Computed values

Task: estimate the BLYP result for Cs2PbZn2S4 (C2/m).
Answer: electron effective mass m* 0.48 m_0

Q: What does DFT (r2SCAN) give for CsAlC2O6 (R-3)?
A: The electron effective mass m* is 0.71 m_0.

Q: What does DFT (PBEsol) give for Ba2Y2AgAuSe2Te4 (Amm2)?
A: The electron effective mass m* is 0.60 m_0.

Q: What does vdW-DF3-opt1 give for In4TeSe2S (Cm)?
A: The electron effective mass m* is 0.09 m_0.

Task: estimate the hybrid DFT (HSE06) result for ordered Zn0.5Hg0.5S0.25Se0.25Te0.5 (Fmm2).
Answer: electron effective mass m* 0.07 m_0

Q: What does DFT (r2SCAN) give for ordered Li3Sb0.5As0.5 (P4/mmm) (1/1 superlattice)?
A: The electron effective mass m* is 0.37 m_0.

Q: What does HSE06+D3(BJ) give for GeSnS2Se2 (Cm) (remark: doubtful)?
A: The electron effective mass m* is 0.40 m_0.

Q: What does HLE17 give for SrPbSn2O6 (R3)?
A: The electron effective mass m* is 0.69 m_0.

Q: What does DFT (PBEsol) give for BeCd2Zn3Te6 (P3m1)?
A: The electron effective mass m* is 0.09 m_0.

Q: What does DFT (PBEsol) give for BaSrZnAsSb (Pm) (remark: doubtful: the gap is so narrow that the bands may be inverted)?
A: The electron effective mass m* is 0.60 m_0.

Task: estimate the DFT (r2SCAN) result for K4IBrCl2F4 (Amm2).
Answer: electron effective mass m* 1.40 m_0

Q: What does DFT (PBEsol) give for Cu2MnZrSe4 (Fmm2) (remark: doubtful)?
A: The electron effective mass m* is 0.58 m_0.

Q: What does DFT (PBEsol) give for ordered Mg0.5Hg0.5S (Cm)?
A: The electron effective mass m* is 0.16 m_0.

Q: What does hybrid DFT (HSE06) give for RbK2TlCl4 (P2/m)?
A: The electron effective mass m* is 0.67 m_0.

Q: What does DFT (r2SCAN) give for ordered PbHf0.5Ti0.5O3 (Imm2)?
A: The electron effective mass m* is 0.41 m_0.

Task: estimate the hybrid DFT (HSE06) result for ordered Ag2S0.5Se0.5 (P4mm).
Answer: electron effective mass m* 0.23 m_0

Q: What does mBJ give for B4PAsSb2 (Amm2)?
A: The electron effective mass m* is 0.36 m_0.

Task: estimate the DFT (LDA) result for Pb2Sn2HgSe5 (Cm).
Answer: electron effective mass m* 0.21 m_0

Q: What does r2SCAN+rVV10 give for CaSiN2 (I-42d)?
A: The electron effective mass m* is 1.35 m_0.

Q: What does DFT (LDA) give for RbAlS2 (Ama2)?
A: The electron effective mass m* is 0.35 m_0.

Q: What does DFT (PBEsol) give for Cs2K2ZnBi2 (R-3m)?
A: The electron effective mass m* is 0.20 m_0.

Q: What does vdW-DF-cx give for Cd6PbTe7 (R3m)?
A: The electron effective mass m* is 0.13 m_0.

Q: What does TM give for CdMgSSe (Cm)?
A: The electron effective mass m* is 0.19 m_0.

Q: What does hybrid DFT (HSE06) give for KIrTe2 (P-3m1)?
A: The electron effective mass m* is 0.29 m_0.